| formula | symmetry | system | functional | workfunction [eV] |
|---|---|---|---|---|
| (100)-oriented AlAu$_{2}$Ca surface | Pnma, No. 62 | t$_{film}$ = 7.5 Å | r2SCAN | 4.18 |
| BaAgCuSb2 | - | (100) film, about 7 Å thick (on the ordered crystal's own axes), with Li for the outermost Cu | HISS | 4.12 |
| Nb$_{2}$PtS$_{6}$ | - | neutral niobium vacancy in a sheet, cell size N$_{atoms}$ = 27 | PBEsol | 5.14 |
| (110)-oriented Ag$_{4}$Au$_{4}$Pd surface | I4/mmm, No. 139 | t$_{film}$ = 12.2 Å | HSE06 | 4.49 |
| Pt2NiSi4 | R-3m | (11-20) surface, 5.7 Å film | r2SCAN | 4.92 |
| (11-20)-oriented PdMgSrBa surface | R3m, No. 160 | t$_{film}$ = 6.9 Å | TASK | 2.30 |
| (110)-oriented AuPd$_{3}$Fe$_{2}$ surface | P4/mmm, No. 123 | t$_{film}$ = 5.8 Å | PBEsol | 4.97 |
| Hf4C2SiGe | P-6m2 | (11-20) surface, 4.9 Å film | r2SCAN | 3.31 |